Simulation summary

DFT-PBE run on Fe3Ni2 (#12), neutral vacant Fe site (Va_Fe) (next to 8 Fe and 4 Ni), 30-atom simulation cell finished: mean outward shift of the defect site's first shell of neighbours = -0.038 Å, largest shift of a host atom = 0.114 Å
rev-vdW-DF2 run on Mo4SeTe7 (#6), neutral vacant Te site (Va_Te) (site 6 of 7), 24-atom simulation cell finished: mean outward shift of the defect site's first shell of neighbours = -0.071 Å, largest shift of a host atom = 0.095 Å